Simulation summary

compound & space group & case & functional & ²⁷Al CQ [MHz] & spin-up minus spin-down electron count in the atom's Voronoi cell [electrons] \\
\hline
corundum (Al2O3) & - & Ca atom occupying an Al lattice site complexed with a Si atom occupying an Al lattice site, charge +2, spin 1, about C1 symmetry, nucleus: Al with 6 O at 1.80 to 2.20 Å, 2.2 Å from the atom with the most spin & DD-PBE0 on HSE06 geometries & -6.85 & -0.007 \\
wurtzite AlN & P63mc & Li on Al's site next to Y on Al's site, charge -1, spin 1/2, about Cs symmetry, nucleus: Al with 4 N at 1.87 to 1.90 Å, 3.09 Å from the atom with the most spin & PBEsol on HSE06 geometries & -1.70 & 0.000 \\